1. ScZn₃As₃ (P6₃mc): r²SCAN formation energy -0.58 eV per atom
2. YScMg₇Sn (P4/mmm): r²SCAN formation energy -0.15 eV per atom
3. Tl₄Zr₂Si₃O₁₂ (R3̄c): r²SCAN formation energy -2.55 eV per atom
4. PtZn3 (Pm-3m): r2SCAN+rVV10 formation energy -0.39 eV per atom